| formula | symmetry | method | remark | alloy formation enthalpy from the P4/nmm parent compounds PbO and SrO [meV per atom] |
|---|---|---|---|---|
| SrPbO₂ | P4mm | rVV10 | doubtful: the cell and its end members may not have kept one structure | -11.29 |